Calculated properties

r2SCAN run on Ag₂CuGeS₄ (I4̄, no. 82) finished: resistivity at 300 K = 103.1 μΩ cm